Relaxed structures from a DFT study of SiHCl3 adsorbed on Si-terminated C54-TiSi2(111) precovered with 4.4 CH3CH(CH3)O per nm²

They can include metastable forms and reference structures, such as a clean host or a free molecule. Learned potentials proposed many of the starting structures, and made any amorphous part.

A slab (C18Cl3H43O6Si49Ti24), relaxed in rev-vdW-DF2 with the first 30 atoms held:
143
Lattice="11.8869 0 0 -3.2621 11.4608 0 0 0 27.5" pbc="T T F"
Si 0.07 2.651 6
Si 6.014 2.651 6
Si 2.945 6.471 6
Si 8.889 6.471 6
Si -0.123 10.292 6
Si 5.82 10.292 6
Si 3.042 1.896 6.934
Si 8.986 1.896 6.934
Si -0.026 5.716 6.934
Si 5.917 5.716 6.934
Si 2.849 9.536 6.934
Si 8.792 9.536 6.934
Ti 5.072 0.384 7.256
Ti 11.016 0.384 7.256
Ti 2.004 4.204 7.256
Ti 7.947 4.204 7.256
Ti -1.065 8.024 7.256
Ti 4.879 8.024 7.256
Ti -0.968 3.448 8.19
Ti 4.975 3.448 8.19
Ti 1.907 7.269 8.19
Ti 7.85 7.269 8.19
Ti -1.162 11.089 8.19
Ti 4.782 11.089 8.19
Si 1.062 1.936 8.512
Si 7.005 1.936 8.512
Si 3.937 5.757 8.512
Si 9.88 5.757 8.512
Si 0.868 9.577 8.512
Si 6.812 9.577 8.512
Si 9.922 1.236 9.439
Si 0.939 5.036 9.416
Si 4.009 1.21 9.451
Si 6.895 5.044 9.473
Si -2.157 8.834 9.469
Si 3.789 8.838 9.453
Si 2.927 3.451 9.692
Si 8.848 3.478 9.728
Si -0.175 7.279 9.727
Si 5.793 7.273 9.73
Si 2.736 11.095 9.719
Si 8.645 11.107 9.75
Si 5.906 2.736 10.518
Si -0.241 10.326 10.469
Si 5.683 10.376 10.486
Si -0.025 2.66 10.574
Si 2.842 6.529 10.569
Si 8.792 6.502 10.796
Ti -1.011 4.958 11.023
Ti 7.698 8.85 11.035
Ti 2.024 1.16 11.134
Ti 7.939 1.206 11.139
Ti 1.781 8.82 11.105
Ti 4.907 5.042 11.182
Ti 1.872 4.219 11.821
Ti 4.946 0.442 11.862
Ti 4.71 7.999 11.902
Ti 10.89 0.445 11.987
Ti 7.839 4.226 12.012
Ti -1.233 7.97 12.021
Si 0.897 6.521 12.13
Si 3.824 2.748 12.195
Si 9.915 2.769 12.175
Si 3.595 10.346 12.248
Si 6.917 6.673 12.384
Si -2.378 10.292 12.375
Si 5.913 10.182 12.798
Si -0.003 10.251 12.777
Si 6.121 2.556 12.857
Si 0.213 2.791 13.152
Si 3.1 6.267 13.151
O -3.05 11.198 13.736
O -1.937 6.876 14.012
H -0.144 5.889 14.219
Si 8.322 6.403 14.285
H 8.309 1.98 14.38
O 8.301 4.72 14.5
H 0.109 8.441 14.558
H 3.071 2.432 14.678
H 7.929 9.593 14.668
O 0.169 2.728 14.835
O 2.868 5.791 14.77
C -0.788 6.484 14.89
H 5.634 8.325 15.04
C 8.396 10.549 14.97
H 2.065 1.043 15.107
H 9.686 0.004 15.158
H 6.731 3.666 15.302
H -1.429 9.95 15.262
C 8.509 2.448 15.352
H 4.677 6.506 15.43
C -0.039 7.707 15.364
C 2.43 2.014 15.466
H 9.595 2.579 15.456
C 7.806 3.778 15.524
H 4.636 3.974 15.509
H 11.061 1.025 15.636
C 10.665 0.005 15.66
H 1.569 3.99 15.672
O 8.023 7.237 15.692
H 0.958 7.388 15.689
Cl 2.507 10.812 15.7
C 1.252 2.938 15.774
H 10.388 4.63 15.764
C 3.814 5.956 15.837
C -2.295 10.254 15.862
H 8.162 1.758 16.139
C -1.144 5.616 16.075
C 5.941 8.473 16.087
H -0.555 8.189 16.204
H 6.414 9.452 16.171
C 4.286 4.601 16.342
H 3.054 1.847 16.357
H -2.54 9.422 16.537
H -2.009 11.125 16.466
H 6.335 6.424 16.578
C 6.883 7.38 16.561
H 2.878 7.761 16.618
H -0.217 5.473 16.651
H 10.01 6.107 16.729
H 5.039 8.49 16.712
H 7.262 11.173 16.712
H 3.475 4.072 16.859
C 7.972 4.211 16.978
C 3.164 6.756 16.96
H 5.11 4.726 17.062
C 0.713 2.706 17.183
H 7.694 5.247 17.162
H -0.221 3.259 17.35
H 8.998 4.056 17.335
H 2.258 6.235 17.31
H 0.521 1.639 17.369
H 7.313 3.569 17.581
Si 2.341 10.956 17.728
H 3.848 6.854 17.818
H 1.455 3.046 17.924
C 7.393 7.68 17.968
H 7.901 8.655 17.989
Cl 5.417 1.468 18.265
H 8.102 6.917 18.319
Cl 0.684 9.944 18.38
H 3.541 10.394 18.382
H 6.548 7.718 18.673

A slab (C18H42O6Si48Ti24), relaxed in rev-vdW-DF2 with the first 30 atoms held:
138
Lattice="11.8869 0 0 -3.2621 11.4608 0 0 0 27.5" pbc="T T F"
Si 0.07 2.651 6
Si 6.014 2.651 6
Si 2.945 6.471 6
Si 8.889 6.471 6
Si -0.123 10.292 6
Si 5.82 10.292 6
Si 3.042 1.896 6.934
Si 8.986 1.896 6.934
Si -0.026 5.716 6.934
Si 5.917 5.716 6.934
Si 2.849 9.536 6.934
Si 8.792 9.536 6.934
Ti 5.072 0.384 7.256
Ti 11.016 0.384 7.256
Ti 2.004 4.204 7.256
Ti 7.947 4.204 7.256
Ti -1.065 8.024 7.256
Ti 4.879 8.024 7.256
Ti -0.968 3.448 8.19
Ti 4.975 3.448 8.19
Ti 1.907 7.269 8.19
Ti 7.85 7.269 8.19
Ti -1.162 11.089 8.19
Ti 4.782 11.089 8.19
Si 1.062 1.936 8.512
Si 7.005 1.936 8.512
Si 3.937 5.757 8.512
Si 9.88 5.757 8.512
Si 0.868 9.577 8.512
Si 6.812 9.577 8.512
Si 3.987 1.191 9.438
Si 9.93 1.19 9.438
Si 0.912 5.019 9.448
Si 6.856 5.019 9.448
Si -2.125 8.853 9.442
Si 3.819 8.853 9.442
Si 2.92 3.447 9.718
Si 8.864 3.446 9.718
Si -0.147 7.276 9.693
Si 5.797 7.276 9.693
Si 2.721 11.088 9.734
Si 8.664 11.088 9.734
Si 2.804 6.476 10.528
Si 8.748 6.476 10.528
Si -0.053 2.725 10.557
Si 5.891 2.726 10.557
Si -0.197 10.345 10.7
Si 5.746 10.344 10.7
Ti 1.969 1.195 11.06
Ti 7.913 1.195 11.061
Ti -1.112 5 11.081
Ti 4.832 5 11.081
Ti 1.813 8.777 11.078
Ti 7.756 8.777 11.078
Ti 1.919 4.219 11.938
Ti 7.863 4.219 11.938
Ti -1.148 8.059 11.865
Ti 4.795 8.059 11.864
Ti 4.947 0.329 11.987
Ti 10.89 0.329 11.987
Si 3.97 2.721 12.175
Si 9.913 2.72 12.177
Si 0.786 6.504 12.183
Si 6.73 6.504 12.182
Si -2.183 10.331 12.174
Si 3.761 10.331 12.174
Si 0.391 2.286 12.875
Si 6.336 2.286 12.875
Si 3.13 6.469 12.877
Si 9.074 6.469 12.878
Si 0.03 9.449 13.565
Si 5.973 9.447 13.565
O 0.779 10.984 13.794
O 6.723 10.981 13.794
O 1.189 3.446 13.888
O 7.132 3.448 13.887
H 4.445 1.288 14.688
H 10.398 1.283 14.689
H 0.462 5.188 14.707
H 6.418 5.196 14.706
H 2.032 0.883 14.972
H 7.983 0.895 14.974
H -0.596 7.022 15.003
H 5.34 7.024 15.004
C 4.113 0.305 15.051
C 10.06 0.301 15.052
C 0.821 4.209 15.075
C 6.767 4.213 15.074
H 4.762 3.409 15.207
H 10.709 3.39 15.217
O 0.08 8.978 15.166
O 6.02 8.977 15.166
H 2.855 4.911 15.307
H 8.807 4.897 15.31
H 3.358 8.474 15.339
H 9.304 8.469 15.332
H -3.105 11.003 15.404
H 2.84 11.021 15.403
C 2.752 0.473 15.695
C 8.7 0.474 15.695
C -0.285 3.515 15.845
C 5.654 3.528 15.84
C -0.549 7.831 15.76
C 5.391 7.831 15.761
C 2.088 4.383 15.893
C 8.033 4.377 15.896
C 1.914 11.19 15.967
C 7.858 11.181 15.969
H -0.889 10.984 16.092
H 5.052 10.986 16.087
H 0.052 2.53 16.203
H 5.981 2.54 16.199
H 2.482 3.399 16.184
H 8.419 3.39 16.19
C -1.965 8.171 16.193
C 3.977 8.175 16.198
H 1.588 10.242 16.408
H 7.526 10.236 16.414
H 2.845 1.184 16.532
H 8.796 1.179 16.537
H 1.335 7.178 16.596
H 7.276 7.172 16.591
H -0.565 4.122 16.721
H 5.373 4.137 16.713
H 3.512 7.293 16.665
H 9.458 7.288 16.658
H 5.389 0.445 16.777
H 11.34 0.437 16.776
H 1.881 4.961 16.805
H 7.829 4.958 16.806
C 0.316 7.4 16.933
C 6.258 7.397 16.931
H -1.961 8.987 16.933
H 3.985 8.992 16.938
H -0.106 6.505 17.415
H 5.836 6.503 17.414
H 0.366 8.205 17.684
H 6.313 8.201 17.683
